First-principles data

According to PET-OMAD-S (machine-learned potential), the orthorhombic AuCuIn$_8$ (010) surface (C222, No. 21) (film thickness 12.2 Å) has a γ$_{surf}$ of 0.48 J/m2. At the EAM (force field) level, the hexagonal CoCu (11$\bar{2}$0) surface (P$\bar{6}$m2, No. 187) (film thickness 7.5 Å) shows a γ$_{surf}$ of 1.97 J/m2. At the PET-MAD-S 1.6 (machine-learned potential) level, the (010) facet of orthorhombic tantalum pentoxide (Ta$_2$O$_5$) (Pmmn, No. 59) (film thickness 19.7 Å) shows a γ$_{surf}$ of 0.79 J/m2. At the DFT-PBEsol level, the (110) surface of Li3Cd (Fm-3m) (9.3 Å film) shows a γ$_{surf}$ of 0.66 J/m2. According to DFT-PBE, the (0001) surface of Ag (R-3m) (7.3 Å film) has a γ$_{surf}$ of 0.77 J/m2. Experimentally, Ag (Fm-3m) has a mean surface energy of 1.14 J/m². At the DFT-PBE level, the tetragonal ordered Sn$_{0.5}$Si$_{0.5}$O$_2$ (110) surface (I4$_1$/amd, No. 141) (film thickness 9.3 Å) shows a γ$_{surf}$ of 0.95 J/m2. According to DFT-PBE, the (010) surface of IrPtGe2 (Pmc21) (18.8 Å film) has a γ$_{surf}$ of 1.58 J/m2. According to DFT-PBEsol, the rock-salt barium oxide (110) surface (Fm$\bar{3}$m, No. 225) (film thickness 11.9 Å) (remark: doubtful: it includes the strain energy of another functional's geometry) has a γ$_{surf}$ of 0.73 J/m2. At the DFT-PBE level, the tetragonal lanthanum dicarbide (110) surface (film thickness 11.0 Å) shows a γ$_{surf}$ of 0.63 J/m2. According to PET-MAD-S 1.6 (machine-learned potential), the zinc-blende aluminum phosphide (110) surface (film thickness 5.8 Å) has a γ$_{surf}$ of 1.05 J/m2. At the DFT-PBE level, the rhombohedral Li$_2$AgGe (10$\bar{1}$1) surface (R$\bar{3}$m, No. 166) (film thickness 7.7 Å) shows a γ$_{surf}$ of 0.87 J/m2. According to DFT (LDA), the (11-20) surface of Ti2VCN2 (P3m1) (4.4 Å film) (remark: doubtful: it includes the strain energy of another functional's geometry) has a γ$_{surf}$ of 3.52 J/m2. At the Stillinger-Weber (force field) level, the zinc-blende gallium nitride (110) surface (film thickness 11.3 Å) shows a γ$_{surf}$ of 2.42 J/m2. At the SevenNet-0 (machine-learned potential) level, the rock-salt potassium chloride (110) surface (film thickness 6.8 Å) shows a γ$_{surf}$ of 0.30 J/m2. Experimentally, KCl (Fm-3m) has a surface energy of 0.11 J/m² (298 K). At the r²SCAN+rVV10 level, the (11-20) surface of TiAs (P63/mmc) (5.5 Å film) (remark: doubtful: it includes the strain energy of another functional's geometry) shows a γ$_{surf}$ of 1.68 J/m2. At the MACE-MPA-0+D3(BJ) (machine-learned potential) level, the trigonal GaAl$_2$Sb$_3$ (11$\bar{2}$0) surface (P3m1, No. 156) (film thickness 6.5 Å) shows a γ$_{surf}$ of 0.68 J/m2. According to DFT (LDA), the trigonal Al$_2$NP (11$\bar{2}$0) surface (P3m1, No. 156) (film thickness 8.7 Å) has a γ$_{surf}$ of 0.50 J/m2. According to PET-OMat-S (machine-learned potential), the trigonal WSiC$_2$ (11$\bar{2}$0) surface (P3m1, No. 156) (film thickness 6.2 Å) has a γ$_{surf}$ of 1.86 J/m2. At the CHGNet 0.3.0+D3(BJ) (machine-learned potential) level, the o-hafnium oxide (010) surface (Pca2$_1$, No. 29) (film thickness 5.0 Å) shows a γ$_{surf}$ of 1.71 J/m2. According to EAM (force field), the (110) surface of Zr2PtCu (P4/mmm) (9.4 Å film) has a γ$_{surf}$ of 1.83 J/m2. According to SevenNet-l3i5 (machine-learned potential), the (100) facet of tetragonal lithium iron arsenide (LiFeAs) (P4/nmm, No. 129) (film thickness 7.6 Å) has a γ$_{surf}$ of 0.84 J/m2. At the DFT-PBE level, the trigonal ordered Mg$_{0.5}$Zn$_{0.5}$Se (11$\bar{2}$0) surface (P3m1, No. 156) (film thickness 6.2 Å) shows a γ$_{surf}$ of 0.35 J/m2. At the DFT-PBEsol level, the rhombohedral ordered Cd$_{0.5}$Zn$_{0.5}$S$_{0.5}$Se$_{0.5}$ (11$\bar{2}$0) surface (R3m, No. 160) (film thickness 4.1 Å) shows a γ$_{surf}$ of 0.35 J/m2. According to DFT-PBEsol, the tetragonal Cs$_2$FI (100) surface (P4/mbm, No. 127) (film thickness 17.4 Å) has a γ$_{surf}$ of 0.13 J/m2.